Be on In's site in In3AlAs4 (P-43m) (an ordered alloy) was studied in DD-RSH-CAM, where its nearest-neighbour distance dNN of Be (neighbour: As), charge -1 equals 2.31 Å and its off-center displacement of Be (charge state -1) equals 0.01 Å.